DFT results

crystal  symmetry  case  theory  remark  result  experimental value
PtCuAl  Imma  -  EAM (force field)  doubtful: it relaxed to a cell whose proportions differ from the given one's by over 8%  average volume per atom 14.4 Å³/atom  -
NaTl-type LiCd  -  -  DFT (PBEsol)  -  bulk modulus B<sub>0</sub> 42 GPa  -
GaAl<sub>2</sub>As<sub>2</sub>Sb  Cm  -  DFT (PBE)  -  ΔH<sub>f</sub> -0.33 eV/atom  -
Ta<sub>2</sub>W<sub>2</sub>CN<sub>3</sub>  Imm2  +2.4% uniaxial strain along [100]  SevenNet-0 (machine-learned potential)  -  ΔE vs. the undeformed cell 6.628 meV/atom; uniaxial stress σ (positive in tension) 8.057 GPa  -
CsI  Fm-3m  +3% biaxial strain in the (111) plane, other dimensions held  DFT (PBEsol)  -  low-frequency dielectric constant 6.3  unstrained CsI (Pm-3m): static permittivity 6.59
W2S3Se  R3m  -  DFT (LDA)  doubtful: it includes the strain energy of another functional's geometry  ΔH<sub>f</sub> -0.95 eV/atom  -
In<sub>2</sub>Ga<sub>2</sub>P<sub>3</sub>Sb  Amm2  -2.4% uniaxial strain along [100]  DFT (r2SCAN)  -  average volume per atom 24.7 Å³/atom  -
Ti3Pb  P63/mmc  on the lattice of Ti3Sn  DFT (PBEsol)  -  N(E) within ~0.2 eV of E<sub>F</sub> 1.063 states/eV per atom  -
Bi<sub>5</sub>Sb<sub>3</sub>Se<sub>12</sub>  Pm  -  DFT (PBEsol)  -  ΔH<sub>f</sub> -0.32 eV/atom  -
1T-tin(IV) selenide  -  -1% biaxial strain in the (0001) plane  PBE+D3(BJ)  -  ΔE vs. the undeformed cell 1.849 meV/atom; average in-plane stress (tensile positive) -1.170 GPa  -
ScFeGe  P-62m  -0.5% biaxial strain in the (10-10) plane  DFT (PBE)  -  theoretical VBM–CBM gap 0.00 eV  -
YCuSe<sub>2</sub>  P2<sub>1</sub>/c  -  DFT (PBEsol)  -  ΔH<sub>f</sub> -1.26 eV/atom  -